DFT results

[PBEsol on HSE06 geometries] m-zirconia, Ca_Zr, charge -1, spin 1/2, about C1 symmetry, nucleus: Zr with 7 O at 2.05 to 2.24 Å, 2.22 Å from the atom with the most spin (remark: this charge is never the stable one): ⁹¹Zr quadrupole coupling constant CQ = -27.8 MHz, net unpaired spin inside the atomic Voronoi polyhedron = -0.011 electrons